DFT results

hybrid DFT (HSE06) gives Cl substituting for Br in a sheet of ZrS2Br2 (6.25% Cl) (remark: doubtful: the result may have an error that comes from the set-up or the analysis) an ionization potential of 6.83 eV.